Computed values

| formula | space group | system | functional | second-order elastic constant C44 [GPa] |
|---|---|---|---|---|
| Ba2HfO4 | I4/mmm | at 4 GPa | PET-OMAD-S (machine-learned potential) | 42.87 |